Computed values

Task: estimate the GGA-PBEsol result for V2Mn4GeSi in P4/mmm (P4/mmm order with 100% unlike pairs).
Answer: magnetization M 0.22 Bohr magnetons per atom